{"compound": "μ-phase Ta7Fe6", "system": "(10-11)-oriented surface, 4.2 Å thick film", "method": "r2SCAN", "density of states within about 0.2 eV of the Fermi level [states/eV per atom]": 0.988, "spin polarisation near the Fermi level [%]": -14.52, "largest spin moment on one atom [μB]": 2.905}
{"compound": "Hf4CuZn", "space_group": "P4/mcc", "system": "(101)-oriented surface, 5.9 Å thick film", "method": "BEEF-vdW", "density of states within about 0.2 eV of the Fermi level [states/eV per atom]": 1.323}
{"compound": "MgPt5Zn4", "space_group": "P4/mmm", "system": "(101) surface, 8.5 Å film", "method": "WC", "density of states within about 0.2 eV of the Fermi level [states/eV per atom]": 0.296}
{"compound": "Zr2PtGe", "system": "film, in (010) orientation,, approximately 8 Å thick, indexed in the ordered unit cell, with Ag on the outermost Pt sites", "method": "PBEsol", "density of states within about 0.2 eV of the Fermi level [states/eV per atom]": 0.964}
{"compound": "Ca2BiS", "space_group": "R-3m", "method": "HSE06", "density of states within about 0.2 eV of the Fermi level [states/eV per atom]": 0.289, "mean Fermi velocity [10⁵ m/s]": 6.933}
{"compound": "NiAu", "space_group": "P4/nmm", "system": "(101)-oriented surface, 10.4 Å thick film", "method": "r2SCAN", "density of states within about 0.2 eV of the Fermi level [states/eV per atom]": 0.666, "spin polarisation near the Fermi level [%]": -52.94, "largest spin moment on one atom [μB]": 0.980}
{"compound": "WNi2", "space_group": "P6/mmm", "system": "(10-10) surface, 7.0 Å film", "method": "BEEF-vdW", "density of states within about 0.2 eV of the Fermi level [states/eV per atom]": 1.121}
{"compound": "Sc4NS", "space_group": "C2/m", "system": "(010) surface, 5.0 Å film", "method": "HSE06", "density of states within about 0.2 eV of the Fermi level [states/eV per atom]": 0.695}